Calculated properties

| formula | space group | system | theory | remark | maximum spin magnetic moment on a single atom [μ_B] | experiment |
|---|---|---|---|---|---|---|
| α-Fe2O3 | R-3c | +3% biaxial strain in the (0001) plane | rSCAN | doubtful: the run may have ended in a false, metastable or unconverged electronic or spin state | 4.013 | unstrained Fe2O3 (α, corundum, R-3c): ordered moment = 5 μB (for Fe, approximate, neutron diffraction) |